DFT results

Task: estimate the HSE06 (partly with r2SCAN force constants) + T-matrix result for a hydrogen-for-nitrogen substitution (HN) in AlN (aluminum nitride) (neutral, H relaxed off the site, like an interstitial beside a vacancy) (remark: not checked against measurements).
Answer: lowest resonant phonon-scattering frequency, sharp or broad, from the scattering phase shifts 4.7 THz